Crystal & Symmetry & System & Method & Remark & Result \\
\hline
Rb3GdSi2O7 & #194 & - & r2SCAN meta-GGA & - & formation energy -2.88 eV/atom \\
Ag4Al3 & #2 & - & r2SCAN meta-GGA & metallic, and in good metals electrons carry most of the heat & bulk over shear modulus 2.89; longitudinal sound speed 4.52 km/s; transverse sound speed 2.20 km/s; mean sound speed 2.47 km/s; Debye temperature 290 K; minimum lattice thermal conductivity 0.77 W/(m K) \\
Sr2Ni3CuSb4 & #115 & - & r2SCAN meta-GGA & - & mean Bader charge (Sr) 1.39 e; mean Bader charge (Ni) -0.36 e; mean Bader charge (Cu) -0.11 e; mean Bader charge (Sb) -0.40 e \\
Na2Cd3Br8 & #12 & - & r²SCAN+rVV10 shifted to the HSE06 gap & - & refractive index at 589 nm (at 9° from a) 1.93; refractive index at 589 nm (nearly perpendicular to the ab plane) 1.94; refractive index at 589 nm (along b) 1.95 \\
BaAgIn2 & #160 & - & r2SCAN meta-GGA & - & states at the Fermi level per eV per atom of its element (Ba 5d) 0.52; states at the Fermi level per eV per atom of its element (Ag 4d) 0.049; states at the Fermi level per eV per atom of its element (In 5s) 0.048; states at the Fermi level per eV per atom of its element (In 5p) 0.48 \\
layered double perovskite Cs4Bi2CdCl12 & - & - & r²SCAN+rVV10 & - & elastic constant (C11) 30.9 GPa; elastic constant (C12) 13.0 GPa; elastic constant (C13) 13.6 GPa; elastic constant (C33) 34.7 GPa; elastic constant (C44) 9.3 GPa; elastic constant (C14) -0.7 GPa \\
SrHI2 & #12 & - & r²SCAN+rVV10 & - & mean Bader basin volume (Sr) 20.5 Å³; mean Bader basin volume (H) 8.0 Å³; mean Bader basin volume (I) 55.2 Å³ \\
LaVSe4 & P-1 & - & r²SCAN+rVV10 & - & field gradient Vzz (La) 6.48 ×10²¹ V/m²; field gradient's asymmetry (La) 0.18; quadrupole coupling size (La) 32.3 MHz; highest NQR line (La) 6.89 MHz; field gradient Vzz (V) -2.48 ×10²¹ V/m²; field gradient's asymmetry (V) 0.45 \\
PbMnI4 & #12 & - & r²SCAN+U+rVV10 & - & electron mass (along c) 0.37 m_e; electron mass (along b) 0.41 m_e; electron mass (normal to the bc plane) 12 m_e \\
CoNi2 & #11 & - & r2SCAN meta-GGA & - & mean Bader basin volume (Co) 10.4 Å³; mean Bader basin volume (Ni) 10.6 Å³ \\
SrNiPdAs2 & P4/nmm & - & r2SCAN meta-GGA & - & quadrupole coupling size (Ni) 3.56 MHz; highest NQR line (Ni) 1.78 MHz \\
Ba6Cu2Sn7 & #12 & - & r2SCAN meta-GGA & - & resistivity times mean free path along worst axis 103 ×10⁻¹⁶ Ω m² \\
NaLiS & #129 & - & r2SCAN meta-GGA & - & electrons per atom (filled shells, S 3p) 5.4; band centre from the valence band top (filled shells, S 3p) -1.21 eV \\
Sr3Pt2Si2 & #71 & - & r2SCAN meta-GGA & - & permittivity at 633 nm (ε1) -6.7; permittivity at 633 nm (ε2) 12 \\
BaGaAlO4 & #5 & - & r²SCAN shifted to the HSE06 gap & - & refractive index at 589 nm (at 36° from c) 1.71; refractive index at 589 nm (along b) 1.73; refractive index at 589 nm (at 38° from a) 1.74 \\
Sr2Au3Zn4Ga & #115 & - & r2SCAN meta-GGA & - & resistivity times mean free path along worst axis 32.2 ×10⁻¹⁶ Ω m² \\
K3CuAu2Cl9 & #164 & - & r²SCAN+rVV10 & - & nearest neighbours (Cu–Cl) 2.39 Å; nearest neighbours (Au–Cl) 2.50 Å; nearest neighbours (K–Cl) 3.43 Å \\
Na3Ca2OsO6 & #12 & - & r²SCAN shifted to the HSE06 gap & - & refractive index at long wavelengths 1.93; electronic permittivity 3.72; refractive index at 589 nm 1.99; birefringence at long wavelengths 0.050; birefringence at 589 nm 0.050; Abbe number 16 \\
YScAgAl & F-43m & - & r2SCAN meta-GGA & - & interband ε2 (3 eV) 10; interband ε2 (5 eV) 7.2 \\
NaLa2AgSe4 & P2/m & - & r²SCAN+rVV10 & - & mean Bader charge (Na) 0.85 e; mean Bader charge (Ag) 0.41 e; mean Bader charge (La) 1.83 e; mean Bader charge (Se) -1.23 e \\
thallium tantalum selenide (Tl3TaSe4) & #217 & - & r²SCAN shifted to the HSE06 gap + SOC & - & refractive index at long wavelengths 2.80; electronic permittivity 7.87; refractive index at 589 nm 3.19; onset of direct absorption at 1 per μm 2.51 eV; calculated onset above band gap 0.16 eV; onset of direct absorption at 10 per μm 2.83 eV \\
TlSO3F & #62 & - & r2SCAN meta-GGA & - & calculated least direct gap 5.38 eV; calculated band gap with spin-orbit coupling 4.99 eV \\
Ca2MnVO6 & #11 & - & r²SCAN+U & - & formation energy -2.75 eV/atom \\
Au8SnSb6 & #2 & 119Sn Mössbauer spectrum & r2SCAN meta-GGA & - & isomer shift against CaSnO3 or SnO2 (Sn) 2.60 mm/s; quadrupole splitting (Sn) 1.40 mm/s; field gradient Vzz (Sn) -15.6 ×10²¹ V/m²; field gradient's asymmetry (Sn) 0.70 \\
TiNb5Pt2 & #115 & - & r2SCAN meta-GGA & - & interband ε2 (3 eV) 16; interband ε2 (5 eV) 13 \\
elpasolite Cs2KGdCl6 & - & - & r²SCAN+rVV10 & - & nearest neighbours (Gd–Cl) 2.64 Å; nearest neighbours (K–Cl) 2.92 Å; nearest neighbours (Cs–Cl) 3.94 Å \\
Ba12GaSi3S20 & Pm & - & HSE06 hybrid DFT & - & calculated band gap 0.88 eV \\
Sc5Pd6Ga & #71 & - & r2SCAN meta-GGA & - & nearest neighbours (Sc–Pd) 2.77 Å; nearest neighbours (Pd–Ga) 2.81 Å \\
rhombohedral GST-427 & - & - & r²SCAN+rVV10 & - & electron density of states mass 0.71 m_e; effective density of conduction states at 300 K 1.5e+19 per cm³; distance to the next conduction band 0.00 eV; hole mass 0.076 m_e; hole density of states mass 0.10 m_e; effective density of valence states at 300 K 8.4e+17 per cm³ \\
CsCrO3(OH) & #14 & - & r2SCAN meta-GGA & - & distance to the next valence band 0.00 eV \\
Zn3Ta2O8 & C2/c & - & r2SCAN meta-GGA & - & bulk over shear modulus 2.91; longitudinal sound speed 5.21 km/s; transverse sound speed 2.53 km/s; mean sound speed 2.84 km/s; Debye temperature 367 K; minimum lattice thermal conductivity 1.1 W/(m K) \\
AlTi4S8 & #166 & - & HSE06 hybrid DFT & - & calculated band gap 0.11 eV \\